Calculated properties

We ran HSE06 on LaPt2Sn2 [I4/mmm] and found that its density of states within about 0.2 eV of the Fermi level is 0.340 states/eV per atom.
When C2 Mo3 [C2/m] is calculated with r²SCAN, the density of states within about 0.2 eV of the Fermi level is 0.526 states/eV per atom.
When Pd1 Ta5 [Cmmm] is calculated with HSE06, the density of states within about 0.2 eV of the Fermi level is 0.616 states/eV per atom.
When Au1 Ca4 Ga1 [P4/mmm] (on the lattice of Sr4AuGa) is calculated with HSE06, the density of states within about 0.2 eV of the Fermi level is 0.536 states/eV per atom.
When In1 Ni1 Sn1 [I4/mmm] is calculated with HSE12s, the density of states within about 0.2 eV of the Fermi level is 0.271 states/eV per atom.
We ran WC on Ca1 Ge1 O1 [P4/nmm] and found that its density of states within about 0.2 eV of the Fermi level is 0.213 states/eV per atom.
When Ge2 Si1 Sn1 [P3m1] (+3% biaxial strain in the (0001) plane, other dimensions held) is calculated with HSE06, the density of states within about 0.2 eV of the Fermi level is 0.025 states/eV per atom.
We ran HSE06 on Pt2 Rh1 Sc1 [P4/mmm] and found that its density of states within about 0.2 eV of the Fermi level is 0.598 states/eV per atom and its mean Fermi velocity is 5.646 10⁵ m/s.
When Nb3 W5 [Pm] is calculated with TPSS, the density of states within about 0.2 eV of the Fermi level is 0.781 states/eV per atom.
When Ag1 Sn2 [Fm-3m] is calculated with r²SCAN (remark: doubtful), the density of states within about 0.2 eV of the Fermi level is 0.494 states/eV per atom and the mean Fermi velocity is 10.96 10⁵ m/s.
We ran r²SCAN on Ca2PtN2 [I4/mmm] and found that its density of states within about 0.2 eV of the Fermi level is 0.771 states/eV per atom, its Drude plasma energy (mean over directions) is 2.968 eV, its Drude plasma energy (in the basal plane) is 2.183 eV, its Drude plasma energy (along c) is 4.111 eV, its resistivity times mean free path, ρλ (mean over directions) is 16.58 10⁻¹⁶ Ω m² and its resistivity times mean free path, ρλ (in the basal plane) is 23.68 10⁻¹⁶ Ω m².
We ran OFR2 on Al1 Ni1 Ta1 [P-6m2] (on the lattice of TaNiGa) and found that its density of states within about 0.2 eV of the Fermi level is 0.786 states/eV per atom, its mean Fermi velocity is 2.363 10⁵ m/s, its spin polarisation near the Fermi level is -10.34 % and its largest spin moment on one atom is 0.087 μB.
When Ge1 Ir1 Mn2 [P4/mmm] is calculated with r²SCAN, the density of states within about 0.2 eV of the Fermi level is 0.410 states/eV per atom, the mean Fermi velocity is 4.487 10⁵ m/s, the spin polarisation near the Fermi level is -31.96 % and the largest spin moment on one atom is 3.706 μB.
When Ir1 Mg4 Pt1 Si2 [P-6m2] is calculated with r²SCAN, the density of states within about 0.2 eV of the Fermi level is 0.150 states/eV per atom.
When Pt3Al [Pm-3m] (-2.25% uniaxial strain along [111]) is calculated with r²SCAN+SOC, the density of states within about 0.2 eV of the Fermi level is 0.598 states/eV per atom, the mean Fermi velocity is 3.711 10⁵ m/s, the energy relative to the unstrained cell is 7.591 meV/atom and the uniaxial stress, positive in tension is -7.474 GPa.
When Co1 Ta2 [I4/mcm] (+2% biaxial strain in the (110) plane) is calculated with MS0 (remark: doubtful: the average over energy may be far from the value at the Fermi level itself, and can even change the other way), the density of states within about 0.2 eV of the Fermi level is 0.867 states/eV per atom.